{"compound": "bare Cu(110)", "system": "ordered monolayer of the phosphonic acid C6H7O3P (R-PO(OH)2 → RPO3H* + ½ H2, R = phenyl), 3.72 molecules per nm², 1 per cell", "method": "rev-vdW-DF2", "remark": "this kind of calculation missed its lab check", "monolayer thickness (from the uncoated surface's top atom to the molecules', not counting H) [Å]": 6.3}
{"compound": "wurtzite AlN", "system": "molybdenum substituting for aluminum, charge +1, spin 1, about C3v symmetry, nucleus: Al with 4 N at 1.89 to 1.91 Å, 3.22 Å from the atom with the most spin, mean of 3 alike", "method": "HSE06 hybrid DFT", "remark": "the isotropic part lacks core polarization", "principal ²⁷Al hyperfine value (smallest in size) [MHz]": 6.64, "principal ²⁷Al hyperfine value (middle in size) [MHz]": 6.91, "principal ²⁷Al hyperfine value (largest in size) [MHz]": 9.67}
{"compound": "gaseous Si(nBu)Cl3", "system": "name: butyltrichlorosilane", "method": "binary-encounter-Bethe (BEB) theory on G0W0 levels//ωB97X-D3(BJ)", "remark": "not checked against measurements", "total electron-impact ionization cross section at 100 eV [Å²]": 23.3, "total electron-impact ionization cross section at 200 eV [Å²]": 18.1, "total electron-impact ionization cross section at 500 eV [Å²]": 10.4, "total electron-impact ionization cross section at 1000 eV [Å²]": 6.22}
{"compound": "silanol-terminated SiO2 (α-cristobalite, (101) face) with 4.9 single ≡Si–OH sites per nm²", "system": "C atom (in a molecule with no bond to the surface; bonded to H and 2 C; one of 2 alike) of intact adsorbed Pd(acac)2, adsorbed at an areal density of 0.61/nm²", "method": "PBEsol ΔSCF on r2SCAN+rVV10 geometries", "remark": "not checked against measurements", "core-level C 1s binding-energy shift (relative to C bonded to H and 2 C in gaseous Pd(acac)2) [eV]": 0.47}
{"compound": "hydroxylated hexagonal La2O3(0001) at a coverage of 10.0 OH per nm²", "system": "reaction O-H* + O-ZrCl3* → (O)2ZrCl2* + HCl (later ligand exchange; following O-H* + ZrCl4 → O-ZrCl3* + HCl; the grafted Zr is bonded to one O and two OH of the surface), 1.20 nm² supercell", "method": "ωB97M-V//r2SCAN+rVV10", "remark": "not checked against measurements; may be largely strain; other bonds change too", "reaction energy (to the separated products) [eV]": 2.46, "reaction energy (to the adsorbed products, before desorption) [eV]": 1.72, "desorption energy of the gaseous product [eV]": 0.75}
{"compound": "bare Ir(111)", "system": "ordered monolayer of the thiol C6H5F9S (R-SH → RS* + ½ H2, R = 1H,1H,2H,2H-perfluorohexyl), 2.62 molecules per nm², 1 per cell", "method": "r2SCAN+rVV10 on rev-vdW-DF2 geometries", "remark": "not checked against measurements; a thicker slab probably binds a little more strongly", "reaction energy per molecule (from the uncoated surface and the gas, negative if favourable) [eV]": -2.46}
{"compound": "non-crystalline In-Zn oxide of metal composition In:Zn = 1:5", "system": "H atom (neighbours Zn at 1.85 Å (which has 4 O), In at 1.87 Å (4 O), In at 2.45 Å (3 O); nearest O at 2.57 and 2.58 Å) at an O vacancy holding one H (charge -1; as H on metal; the missing O was bonded to 2 In and 1 Zn; nearest metals In at 1.7 Å, Zn at 1.8 Å, In at 2.6 Å, Zn at 2.8 Å and In at 3.0 Å)", "method": "HSE06 on r2SCAN geometries", "remark": "such values missed their lab check, which had only other elements; a learned potential made the glass; it may ionize in a larger cell; metals trap two of the electrons, and in HSE06 such forms are almost never as stable as charge +1", "quadrupole coupling C_Q of ²H [MHz]": 0.049, "field-gradient asymmetry η": 0.32}
{"compound": "cubic Y2O3", "space_group": "Ia-3, cubic", "system": "scandium substituting for yttrium, lowest formation energy configuration for each q", "method": "DD-r2SCAN", "remark": "the supercell may bias an open shell's anisotropy; not checked against measurements", "slope of the formation energy with tensile biaxial strain in the (001) plane (charge -1, Fermi level at the valence band top, minimum over orientations) [meV/%]": 42, "slope of the formation energy with tensile biaxial strain in the (001) plane (charge -1, Fermi level at the valence band top, maximum over orientations) [meV/%]": 45, "slope of the formation energy with tensile strain under uniaxial stress along [110] (charge -1, Fermi level at the valence band top, minimum over orientations) [meV/%]": -2, "slope of the formation energy with tensile strain under uniaxial stress along [110] (charge -1, Fermi level at the valence band top, maximum over orientations) [meV/%]": 36}
{"compound": "rhombohedral BaTiO3", "space_group": "R3m", "system": "Ta on Ti's site", "method": "r2SCAN meta-GGA", "distance from the Ta atom to its nearest neighbour, O (charge 0) [Å]": 1.97, "displacement of the Ta atom from the lattice site (charge 0) [Å]": 0.12}
{"compound": "an O vacancy near the interface of amorphous Al2O3 on SnO(001)", "system": "1.7 Å into the amorphous Al2O3 from interface 1, total charge +1, reaction: H in the O vacancy → the vacancy + H on a nearby anion", "method": "HSE06+D3(BJ)", "remark": "one path at one site in one model; not checked against measurements", "forward barrier [eV]": 2.22}
{"compound": "B4 ZnO", "system": "bismuth substituting for zinc, charge +2, spin 1/2, about C3v symmetry, nucleus: O with 4 Zn at 1.93 to 1.98 Å, 5.3 Å from the atom with the most spin, mean of 3 alike", "method": "DD-PBE0 on HSE06 geometries", "isotropic ¹⁷O hyperfine coupling a [MHz]": -2.84, "axial ¹⁷O hyperfine coupling b (A∥ = a + 2b) [MHz]": -0.69, "quadrupole coupling eQVzz/h of ¹⁷O [MHz]": -0.41, "net spin on the atom (in its Voronoi cell) [electrons]": 0.004}
{"compound": "amorphous 2:1:2 indium-gallium-zinc oxide", "system": "O atom (bonded to 2 In and 1 Ga at 1.84 to 2.25 Å), quenched structure 5, no defects", "method": "LAK on r2SCAN geometries", "remark": "such values missed their lab check; a learned potential made the glass", "quadrupole coupling C_Q of ¹⁷O [MHz]": 4.27}
{"compound": "antipolar orthorhombic (Pbca) Hf0.5Zr0.5O2 with La on 6.25% of the cation sites and Cl on 3.12% of the anion sites", "system": "stress-free, one quasi-random Hf15Zr15La2O62Cl2 cell", "method": "DFT-LDA", "remark": "not checked against measurements", "energy relative to the polar Pca21 phase [meV per formula unit]": -17.8}
{"compound": "W", "space_group": "Im-3m, cubic", "system": "ordered alloy with La substituting for 1 of 16 W atoms, neutral W15La supercell, space group Pm-3m, uniaxial tension along [100], transverse stresses relaxed", "method": "r2SCAN meta-GGA", "true tensile stress (at 1% tensile strain) [GPa]": 3.86, "true tensile stress (at 2.5% tensile strain) [GPa]": 9.03, "true tensile stress (at 5% tensile strain) [GPa]": 16.2, "true tensile stress (at 7.5% tensile strain) [GPa]": 21.8, "true tensile stress (at 10% tensile strain) [GPa]": 25.1, "true tensile stress (at 12.5% tensile strain) [GPa]": 25.2}
{"compound": "ZB GaAs", "system": "tantalum substituting for gallium, charge: +1 e, spin state: S = 1/2, approximate point group: -42m (D_2d)", "method": "HSE06 hybrid DFT", "net spin on all the As atoms [electrons]": 0.06, "net spin on all the Ga atoms [electrons]": 0.13, "net spin on all the Ta atoms [electrons]": 0.81}
{"compound": "FeSi2", "space_group": "P4/mmm", "system": "randomly placed Si vacancies, 6.2 per 100 lattice sites, or 9% of the Si sites, begun with parallel moments, atoms at rest, averaged over directions", "method": "LDA + Kubo-Greenwood on PBEsol geometries", "remark": "may be somewhat high, as the method gives the perfect crystal a resistivity too; the host has few or slow carriers, so it may be off severalfold; not fully relaxed", "residual resistivity of one spin channel alone (spin parallel to the starting moments) [μΩ cm]": 280, "residual resistivity of one spin channel alone (spin antiparallel to the starting moments) [μΩ cm]": 310}
{"compound": "bare InN(0001)-2×2 surface with In adatoms", "system": "reaction H2(g) → H* + H* (dissociative adsorption; H goes to the In adatom and H to the In rest atom) at an adatom and the nearest rest atom (bare In and bare In), 1.30 nm² supercell", "method": "rev-vdW-DF2//r2SCAN+rVV10", "remark": "r2SCAN+rVV10 missed its lab check on barriers; its electronic state is in doubt; the path was followed in a higher electronic state", "reverse barrier [eV]": 1.03}
{"compound": "α-Al2O3", "space_group": "R-3c, rhombohedral", "system": "hafnium substituting for aluminum paired with yttrium substituting for aluminum, charge 0, spin 1/2, about C3 symmetry, nucleus: O with 4 Al at 1.86 to 1.99 Å, 3.42 Å from the atom with the most spin, mean of 3 alike", "method": "HSE06 hybrid DFT", "isotropic ¹⁷O hyperfine coupling a [MHz]": -2.57, "axial ¹⁷O hyperfine coupling b (A∥ = a + 2b) [MHz]": -0.46, "quadrupole coupling eQVzz/h of ¹⁷O [MHz]": 2.24, "field-gradient asymmetry η": 0.44, "net spin on the atom (in its Voronoi cell) [electrons]": 0.007, "net p spin on the atom (in its PAW sphere) [electrons]": 0.001}
{"compound": "In-on-Hf substitutional defect near the amorphous HfO2/amorphous In3GaZn2O8 heterointerface", "system": "a-HfO2 side of interface 2, 0.7 Å in, bonded to 8 O, E_F = E_VBM of amorphous In3GaZn2O8, against elemental tetragonal In and hcp Hf", "method": "r2SCAN meta-GGA", "remark": "one site in one model; not checked against measurements", "formation energy (charge 0) [eV]": 7.64, "formation energy (charge -1) [eV]": 7.91}
{"compound": "the reaction Al(N(CH3)2)3* → Al(N(CH3)2)2* + N(CH3)2* on Al/Ni-terminated NiAl(110) precovered with 6.1 Cl per nm²", "system": "1.64 nm² cell", "method": "optB88-vdW//rev-vdW-DF2", "remark": "the same calculation in rev-vdW-DF2 missed its lab check on clean surfaces' barriers; the layer rearranges into a higher form than its reference, and a lower one may exist; the search may have missed a lower arrangement of the layer", "activation barrier from the adsorbed reactant [eV]": 0.87, "energy of the transition state relative to the gas-phase reactant [eV]": -1.70, "energy of the transition state less that on the clean surface, both relative to the gas [eV]": 0.28}
{"compound": "ZrO2:Nd (Pca2₁, 6.25% cation-site substitution, 1.56% of O sites vacant for charge balance)", "system": "biaxially strained (0%) (111) film, single Zr30Nd2O63 SQS, coherent polarization reversal by exchange of the polar and nonpolar spacer layers", "method": "r2SCAN+rVV10", "remark": "not checked against measurements", "switching barrier [meV per formula unit]": 34.2, "energy of the reversed state relative to the start, with the dopants left in place [meV per formula unit]": 22.2, "spontaneous polarization (half the charge switched along c) [μC/cm²]": 46.4, "spontaneous polarization (normal to the film) [μC/cm²]": 27.0}
{"compound": "amorphous In-Zn oxide (In:Zn = 1:3)", "system": "O atom (bonded to 4 Zn; 3.11 Å from the defect) at interstitial H (charge +1; as a hydroxyl; nearest metals Zn at 2.2 Å, Zn at 2.5 Å, In at 2.7 Å, In at 2.8 Å and Zn at 2.8 Å)", "method": "LAK on r2SCAN geometries", "remark": "such values missed their lab check; a learned potential made the glass", "quadrupole coupling C_Q of ¹⁷O [MHz]": 1.88}
{"compound": "gas-phase ligand exchange Cu(hfac)(vtms) + BH3 → CuH(vtms) + BH2OC(CF3)(CHC(CF3)(O))", "system": "hfac: hexafluoroacetylacetonate, vtms: vinyltrimethylsilane, SiC5H12", "method": "PW6B95-D3(BJ)//ωB97X-D3(BJ)", "remark": "not checked against measurements", "transition-state enthalpy at 298 K (relative to the separated reactants, singlet path, step 2 of 2) [kJ/mol]": -59.3}
{"compound": "reaction Pt(acac)2(g) + 6 N2H4(g) → Pt(s) + 6 HCN(g) + 4 CO(g) + 7 H2(g) + 6 NH3(g)", "system": "acac: acetylacetonate", "method": "r2SCAN+rVV10//rev-vdW-DF2", "remark": "this method missed its lab check, putting depositions too far uphill", "electronic reaction energy [eV]": 7.75, "reaction free energy with each gas at 1 bar (200 °C) [eV]": -5.79, "reaction free energy with each gas at 1 bar (300 °C) [eV]": -8.10, "reaction free energy with each gas at 1 bar (400 °C) [eV]": -10.43}